DFT results

When B2 ThTe(111) deposited on hexagonal MoS₂(0001) is calculated with r²SCAN+rVV10 (remark: this method failed a lab check: work of separation), the work of separation is 1.65 J/m².
We ran r²SCAN+rVV10 on rhombohedral Bi₂Te₂Se(0001) deposited on tetragonal NaMgAs(001) and found that its work of separation is 0.313 J/m², its shortest distance across is 3.12 Å and its interface dipole is 1.14 eV.
When I-42d CuAlSe2(110) on Fm-3m CaS(100) is calculated with r²SCAN+rVV10, the work of separation is 0.606 J/m², the shortest distance across is 2.30 Å and the interface dipole is 1.69 eV.
When Pm-3m CsAu(110) on P42/mnm TiO2(110) is calculated with r²SCAN+rVV10, the work of separation is 0.433 J/m², the shortest distance across is 2.92 Å and the interface dipole is -1.84 eV.